- scandium aluminate perovskite, gap: G0W0: the Bethe-Salpeter equation (on r2SCAN's bands) binding energy of the lowest singlet exciton by the Bethe-Salpeter equation 0.925 eV, height of the first bright exciton above the lowest singlet 105 meV, separation of the lowest singlet from the first that isn't dark 105 meV, height of the lowest singlet exciton above the lowest triplet 100.6 meV